DFT results

MACE-MPA-0 (machine-learned potential) gives the (10-10) surface of Sn2GeSi (P-3m1) (7.3 Å film, hydrogen-capped) a surface energy relative to the bulk and H2 molecules of 0.125 J/m².

HSE06 hybrid DFT gives the (100) surface plane of Sn3Ge2Si (I-4m2, No. 119) (film thickness: 4.3 Å, termination: H) (remark: doubtful: it includes the strain energy of another functional's geometry) a surface energy relative to the bulk and H2 molecules of 0.330 J/m².

DFT-LDA predicts that the (010) surface plane of SiGe (Cm, No. 8) (film thickness: 7.9 Å, termination: H) (remark: doubtful: it includes the strain energy of another functional's geometry) has a surface energy relative to the bulk and H2 molecules of 0.203 J/m².

DFT (PBEsol) gives the (010) surface plane of SnGe5 (P21/m, No. 11) (film thickness: 6.2 Å, termination: H) a surface energy relative to the bulk and H2 molecules of 0.334 J/m².

r2SCAN meta-GGA predicts that the (001) surface plane of SnGe2Si2 (C2/m, No. 12) (film thickness: 11.0 Å, termination: H) has a surface energy relative to the bulk and H2 molecules of 0.474 J/m².

HSE06 hybrid DFT gives the (100) surface plane of SnGe3 (C2, No. 5) (film thickness: 16.7 Å, termination: H) (remark: doubtful: it includes the strain energy of another functional's geometry) a surface energy relative to the bulk and H2 molecules of 0.325 J/m².

r2SCAN meta-GGA gives the (10-10) surface of SiSn (P-3m1) (3.7 Å film, hydrogen-capped) a surface energy relative to the bulk and H2 molecules of 0.247 J/m².

SevenNet-l3i5 (machine-learned potential) gives the (10-11) surface plane of GeSi5 (R32, No. 155) (film thickness: 11.1 Å, termination: H) a surface energy relative to the bulk and H2 molecules of 0.333 J/m².

r²SCAN+SOC predicts that the (10-10) surface plane of SnGe (P63/mmc, No. 194) (film thickness: 11.2 Å, termination: H) (remark: doubtful: it includes the strain energy of another functional's geometry) has a surface energy relative to the bulk and H2 molecules of 0.374 J/m².

MACE-MPA-0 (machine-learned potential) gives the (110) surface of Ge3Si (I-42d) (15.9 Å film, hydrogen-capped) a surface energy relative to the bulk and H2 molecules of 0.249 J/m².

DFT-LDA gives the (001) surface plane of SnGe2 (I41/amd, No. 141) (film thickness: 4.5 Å, termination: H) a surface energy relative to the bulk and H2 molecules of 0.168 J/m².

DFT (PBEsol) gives the (10-10) surface plane of Ge5Si (P-62m, No. 189) (film thickness: 11.9 Å, termination: H) a surface energy relative to the bulk and H2 molecules of 0.347 J/m².

TPSS predicts that the (100) surface plane of Ge2Si (P21, No. 4) (film thickness: 11.7 Å, termination: H) (remark: doubtful: it includes the strain energy of another functional's geometry) has a surface energy relative to the bulk and H2 molecules of 0.339 J/m².

DFT-LDA predicts that the (10-11) surface plane of 2H-Si (film thickness: 10.3 Å, termination: H) (remark: doubtful: it includes the strain energy of another functional's geometry) has a surface energy relative to the bulk and H2 molecules of 0.219 J/m².

r2SCAN meta-GGA predicts that the (010) surface plane of SnSiGe2 (Pmc21, No. 26) (film thickness: 21.3 Å, termination: H) has a surface energy relative to the bulk and H2 molecules of 0.404 J/m².

PET-OMAD-S (machine-learned potential) predicts that the (311) surface plane of gray tin (Sn) (film thickness: 5.9 Å, termination: H) has a surface energy relative to the bulk and H2 molecules of 0.583 J/m².

DFT (PBEsol) predicts that the (100) surface plane of Sn2SiGe3 (I-4m2, No. 119) (film thickness: 8.4 Å, termination: H) has a surface energy relative to the bulk and H2 molecules of 0.326 J/m².

WC predicts that the (100) surface of Si3Ge2Sn (I-4m2) (8.0 Å film, hydrogen-capped) (remark: doubtful: it includes the strain energy of another functional's geometry) has a surface energy relative to the bulk and H2 molecules of 0.160 J/m².

PBEsol+D3(BJ) gives the (101) surface plane of SnGe4 (I41/a, No. 88) (film thickness: 9.9 Å, termination: H) (remark: doubtful: it includes the strain energy of another functional's geometry) a surface energy relative to the bulk and H2 molecules of 0.645 J/m².

DFT (PBEsol) predicts that the (001) surface plane of Ge2Si5 (C2/m, No. 12) (film thickness: 17.6 Å, termination: H) has a surface energy relative to the bulk and H2 molecules of 0.205 J/m².

r2SCAN meta-GGA predicts that the (110) surface plane of SnSi2Ge3 (Cmc21, No. 36) (film thickness: 7.9 Å, termination: H) has a surface energy relative to the bulk and H2 molecules of 0.223 J/m².